PBEsol gives a (110) film of LiCl (about 7 Å thick, with Ag for the outermost Li) an electron affinity of 4.10 eV. r2SCAN+rVV10 predicts that neutral Cu in an interstitial position in MgSnSb2 (space group R3m) (28-atom cell) has a density of states within about 0.4 eV of the Fermi level of 0.184 states/eV per atom. PBEsol gives the (11-20) surface of SnGe (space group R-3m) (6.6 Å film, hydrogen-capped) an ionization energy of 4.58 eV. PBE predicts that the (11-20) GeSiCSn surface (space group R3m) (11.2 Å film) has a work function of 4.35 eV. PBE predicts that a sheet of SnGeH has an electron affinity of 3.97 eV. r2SCAN predicts that GaAlTeO6 (space group P-421m) has a hole mass (harmonic mean over directions) of 1.378 m_e, a shear modulus (Hill average) of 129.2 GPa, a Young's modulus (Hill average) of 324.6 GPa, an elastic constant C11 of 304.1 GPa and an elastic constant C12 of 172.8 GPa. PW91 gives zinc-blende SiGe (space group F-43m) (remark: doubtful: it includes the strain energy of another functional's geometry) an energy of formation of 0.03 eV/atom. r2SCAN+D3(BJ) gives a sheet of In2SeS (space group R3m) (2 layers) a computed smallest direct gap of 1.649 eV.